When an atomically thin sheet of BiSnSbSe4 is calculated with PBE (remark: doubtful), the ionization energy is 5.6 eV.
We ran PBE on a sheet of InTe (on the lattice of InSe) and found that its ionization energy is 5.0 eV.
We ran r²SCAN on an atomically thin sheet of gallium(II) sulfide (same cell size and shape as GaSe) and found that its ionization energy is 6.3 eV.
When a sheet of WMo2Re2S10 (+2.4% biaxial strain in its plane) is calculated with PBE, the ionization energy is 4.9 eV.
When an atomically thin sheet of MoCrO6 is calculated with r²SCAN (remark: doubtful), the ionization energy is 9.1 eV.
We ran WC on an atomically thin sheet of tin monoxide (+4% in-plane uniaxial strain perpendicular to the shortest lattice vector) and found that its ionization energy is 5.5 eV.
When an atomically thin sheet of PtZrSn2S4Se4 (+1.5% in-plane uniaxial strain perpendicular to the shortest lattice vector) is calculated with PBE0@PBE, the ionization energy is 6.7 eV.
We ran LDA on a sheet of Sn2GeS6 and found that its ionization energy is 6.7 eV.
When an atomically thin sheet of ordered W0.5Mo0.5O3 (both in-plane lattice constants changed by +1%) is calculated with rVV10 (remark: doubtful), the ionization energy is 8.9 eV.
When an atomically thin sheet of Sn5MgO6 is calculated with PBEsol (remark: doubtful), the ionization energy is 5.0 eV.
We ran BLYP on an atomically thin sheet of ordered MoS1.5Se0.5 (both in-plane lattice constants changed by +2.4%) (remark: doubtful) and found that its ionization energy is 5.6 eV.
When a sheet of PbBi2Se4 (+3% uniaxial strain in its plane, at right angles to a shortest lattice vector) is calculated with PBE, the ionization energy is 5.9 eV.